Simulation summary

r²SCAN run on the fcc Cu(111) / 15.1 O atoms per nm² / fcc Cu(111) junction, listed from the bottom up, close-packed rows parallel, the two leads aligned (remark: an idealized interface) finished: Bader net charge per nm² of interface, O = -16.5 e/nm²